| Compound | Case | Theory | Remark | Log10 of the net rate per site in s⁻¹, ignoring competing reactions (150 °C) | Log10 of the net rate per site in s⁻¹, ignoring competing reactions (250 °C) | Log10 of the net rate per site in s⁻¹, ignoring competing reactions (350 °C) | Log10 of the net rate per site in s⁻¹, ignoring competing reactions (450 °C) |
|---|---|---|---|---|---|---|---|
| OH-terminated amorphous HfO2 (6.7 OH nm⁻²) | reaction C8H17S* + H* → OctSH at a full inhibitor layer of 1-octanethiol (bound by OctSH + OH* → C8H17S* + H2O; 4.2 per nm²), 1.19 nm² cell | transition-state theory on ωB97M-V//r2SCAN+rVV10 | r2SCAN+rVV10 missed its lab check on layers' densities and losses; one patch of a glass that a learned potential made; the loss may only thin the layer | 0.7 | 4.4 | 6.9 | 8.5 |